Cs$_{3}$LuH$_{6}$ [I4/m] / DFT-HSE06 / formation enthalpy: -0.33 eV per atom
Cu$_{3}$HfSe$_{4}$ [P-43m] / DFT-r2SCAN / formation enthalpy: -0.63 eV per atom
Ni4GaSi7 [I-42m] / DFT-r2SCAN / formation enthalpy: -0.38 eV per atom
Na$_{2}$O$_{2}$ [P-62m] / DFT-r2SCAN / formation enthalpy: -1.20 eV per atom; vs experiment: formation enthalpy = -513.2 kJ/mol (hexagonal, 298 K)